With LAK + Landauer transport, we obtain for the Ti-terminated C49 TiSi2(010) / 8 Cl atoms per nm² / Si2-terminated C49 TiSi2(010) junction (listed from the bottom up, close-packed rows parallel) (remark: the same calculation in r2SCAN missed its lab check on sharp joins of pure metals; an idealized interface; may not be converged) a resistance-area product of 171 fΩ m², an average electron reflection coefficient of 97.3 % and a specific Landauer conductance (per unit area) of 0.005688 ×10¹⁵ S/m².
With PBEsol + Landauer transport, we obtain for the Σ85 (11 7 0)[001] symmetric tilt grain boundary in bcc W (remark: the same calculation in r2SCAN missed its lab check) a resistance-area product of 1.13 fΩ m², an average electron reflection coefficient of 50.8 % and a specific Landauer conductance (per unit area) of 0.4495 ×10¹⁵ S/m².
With r²SCAN + Landauer transport, we obtain for the hcp Ru(0001) / 4 atomic planes of hcp Ti(0001) / CsCl-type RuAl(110) junction (listed from the bottom up, matched at 12:10:6 surface cells, strained by up to 3.7%, each crystal's close-packed rows turned from the last one's by 27° then 21°) (remark: this method missed its lab check on sharp joins of pure metals; an idealized interface) a resistance-area product of 2.86 fΩ m², a mean electron reflection probability for incidence from the lower Ru of 83.1 %, a mean electron reflection probability, upper RuAl side of 79.2 % and a specific Landauer conductance (per unit area) of 0.2836 ×10¹⁵ S/m².
With LAK + Landauer transport, we obtain for the bcc molybdenum (001) junction containing 6.7 fluorine atoms per square nanometre at the interface (listed from the bottom up, close-packed rows parallel) (remark: the same calculation in r2SCAN missed its lab check on sharp joins of pure metals; an idealized interface) a resistance-area product of 1.29 fΩ m², an average electron reflection coefficient of 60.8 % and a specific Landauer conductance (per unit area) of 0.4729 ×10¹⁵ S/m².
With PBEsol+SOC + Landauer transport, we obtain for the fcc Ir(111) / 7 atomic planes of N-terminated rock-salt TaN(111) / fcc Ir(111) junction (listed from the bottom up, matched at 4:3:4 surface cells, strained by up to 0.7%, each crystal's close-packed rows turned from the last one's by 30° then 30°, the two leads aligned) (remark: the same calculation in r2SCAN missed its lab check on sharp joins of pure metals; an idealized interface; a layer is distorted or partly rebuilt) a resistance-area product of 28.5 fΩ m², an average electron reflection coefficient of 98.1 % and a specific Landauer conductance (per unit area) of 0.03446 ×10¹⁵ S/m².
Calculations on the B20 CoSi(001) / 7 atomic planes of N-terminated rock-salt TaN(111) / B20 CoSi(001) junction (listed from the bottom up, matched at 5:12:5 surface cells, strained by up to 2.7%, each crystal's close-packed rows turned from the last one's by 7° then 7°) with PBEsol + Landauer transport (remark: the same calculation in r2SCAN missed its lab check on sharp joins of pure metals; an idealized interface; a layer is distorted or partly rebuilt; sensitive to the cell, as the crystal has few channels; its magnetic state is unsure) yield a resistance-area product of 76.4 fΩ m², an average electron reflection coefficient of 85.7 % and a specific Landauer conductance (per unit area) of 0.01122 ×10¹⁵ S/m².
Calculations on the N-terminated rock-salt TaN(111) / bcc Mo(110) junction (listed from the bottom up, matched at 5:6 surface cells, strained by up to 0.7%, each crystal's close-packed rows turned from the last one's by 19°) with LAK + Landauer transport (remark: the same calculation in r2SCAN missed its lab check on sharp joins of pure metals; an idealized interface; a form of nearly equal energy has another resistance; a layer is distorted or partly rebuilt) yield a resistance-area product of 2.52 fΩ m² and a specific Landauer conductance (per unit area) of 0.3066 ×10¹⁵ S/m².